Q: What does r²SCAN+rVV10 give for HF on F-terminated Si(111), all top-layer Si dangling bonds capped by F (associative (non-dissociative) adsorption at 0.87 nm⁻²) (remark: an idealized termination)?
A: The vacuum level shift on adsorption is -0.19 eV.